DFT results

crystal & space group & method & shear modulus of elasticity [GPa] & Young's modulus E [GPa] \\
\hline
thulium copper oxide (Tm$_2$CuO$_4$) & P2$_1$/c & r2SCAN+U & 67 & 177 \\